First-principles data

MoGeSi [P21/m, #11] by DFT-PBE -> length of lattice vector a 6.239 Å, unit-cell parameter b 3.410 Å, c-axis length 8.545 Å, ρ_calc 7.186 g/cm3, mean distance to the closest neighbouring atom 2.552 Å, β (conventional cell) 90.20 °
FeB-type TiSi [Pnma], V substituting for Ti, 6.25% V by DFT-PBE -> length of lattice vector a 6.510 Å, unit-cell parameter b 3.642 Å, c-axis length 4.999 Å, average of the 7 shortest interatomic distances from the doping site 2.593 Å, volume change per atom -0.745 %
fluorite-type NiSi2, Fe(Ni) center, 1/16 substitution by DFT-PBEsol -> length of lattice vector a 5.377 Å, average of the 8 shortest interatomic distances from the doping site 2.300 Å, volume change per atom -0.521 %
scheelite-type BaWO4 [I41/a] by DFT-PBEsol -> length of lattice vector a 5.613 Å, c-axis length 12.53 Å, ρ_calc 6.481 g/cm3, mean distance to the closest neighbouring atom 1.948 Å, average nearest-neighbor distance around W (CN = 4) 1.796 Å [experimental value: a = 5.614, c = 12.715 Å (scheelite, 303 K, X-ray powder diffraction), density 6.4 g/cm³ (tetragonal)]